a mean-field microkinetic model on RPBE//rev-vdW-DF2 (worse than guessing on published processes) run on Ir thermal ALD on Ir(100) with IrF6 as the precursor and B2H6 as the co-reactant, doses: 10 Pa for 2 s then 100 Pa for 10 s, with 5 s purges (remark: this model missed its lab check; saturation is unsure, as dense layers rebuild the surface; etching; that may be false, as this functional puts deposition too far uphill; etching may be this functional's error) finished: net GPC (Ir, 400 °C) = -2.6 atoms/nm²